Simulation summary

compound, space group, case, theory, remark, result
Co2RuNb, #123, "+4.5% shear, axes [001] and [110]", PET-MAD-S 1.6 (machine-learned potential), without LO-TO splitting, top zone-centre optical mode 265 cm⁻¹
GaCdAsS, #160, (0001)-plane biaxial strain: -2%, PBEsol on HSE06 bands + spin-orbit coupling, -, "300 K electron mobility averaged over x, y and z 2074 cm2/V·s; mean mobility of electrons parallel to the strained plane at T = 300 K 2110 cm2/V·s; μ_e,⊥(300 K) along the strain-plane normal 2002 cm2/V·s; orientation-averaged mobility of holes at 300 K 313.6 cm2/V·s; average hole mobility in the strained plane at 300 K 439.4 cm2/V·s; component of the hole mobility tensor normal to the strained plane at 300 K 62.10 cm2/V·s"
Pt5Ca, #191, -, DFT-HSE06, -, density of states within about 0.2 eV of the Fermi energy 0.432 states/eV per atom
Mg3Hg2Te5, R3m, at 4 GPa, DFT-PBEsol, -, volume 31 Å^3/atom
LiIO3, P63, -0.8% biaxial strain in the (0001) plane, M06-2X, -, "calculated direct gap E_g,dir 8.428 eV"
Na2TlInI4, P2/m, -, DFT-PBEsol, without LO-TO splitting, top zone-centre optical mode 135 cm⁻¹
BaScIn2, P4/mmm, -, r2SCAN+SOC, -, density of states within about 0.2 eV of the Fermi energy 0.716 states/eV per atom; mean Fermi speed 4.224 10⁵ m/s
alpha-Ta2C, #164, "+3.6% shear, axes [11-20] and [1-100]", rSCAN, -, density of states within about 0.2 eV of the Fermi energy 0.230 states/eV per atom
VCsBr6, #12, -, rev-vdW-DF2, -, E_f -1.2 eV/atom
TlLi3, #225, P = 3 GPa, SOGGA, without LO-TO splitting, top zone-centre optical mode 393 cm⁻¹
VScF6, #225, -, DFT-PBEsol, -, E_f -3.4 eV/atom
Ti4MoWAl6, C2/m, -0.8% uniaxial strain along [010], EAM (force field), -, volume 17 Å^3/atom
Bi2Mn2Ba, #139, P = 2 GPa, DFT-PBEsol, -, volume 26 Å^3/atom
ordered ZnS0.4Se0.2Te0.4, #8, "+2% biaxial strain parallel to (001), zero out-of-plane strain", AM05, -, calculated energy gap 0.8 eV
AlNb4GeC2, #187, -, DFT (LDA), doubtful: it includes the strain energy of another functional's geometry, E_f -0.6 eV/atom
MgCaS2O8, #148, -, r2SCAN+D3(BJ), doubtful, hole effective mass m_h* harmonically averaged over directions 3.337 m_e